Simulation summary

Task: estimate the r2SCAN result for Si$_{4}$Ti$_{2}$VZr in #47 (at 3 GPa).
Answer: maximum distance from Si to its first-shell neighbors 2.938 Å and change in cell volume -2.153 %